Calculated properties

With DFT-HSE06, we obtain for a C vacancy with added 3 H near the interface of SiO2 on the polar faces of 4H-SiC (distance from interface 1 3.8 Å, within 4H-SiC, (0001) Si-face in contact with SiO2) (remark: one site in one model; not checked against measurements) a binding energy (positive if bound) relative to 3 separate atoms of interstitial H 7.0 Å into the 4H-SiC (Fermi level at the VBM of 4H-SiC) of 1.17 eV, a binding energy (positive if bound) relative to 3 separate atoms of interstitial H 7.0 Å into the 4H-SiC (Fermi level at mid-gap of 4H-SiC) of 7.26 eV and a binding energy (positive if bound) relative to 3 separate atoms of interstitial H 7.0 Å into the 4H-SiC (Fermi level at the CBM of 4H-SiC) of 3.09 eV.